Computed values

crystal & system & theory & remark & thermodynamically stable charge state across the entire band gap of Si [e] \\
\hline
a Si dangling bond (backed by three Si) with added OH near the interface of nitrided SiO2 on Si(001) & 1.4 Å into the Si from interface 1 & HISS & one site in one model; shallow levels aren't counted; a lower structure may be missing & 0.00 \\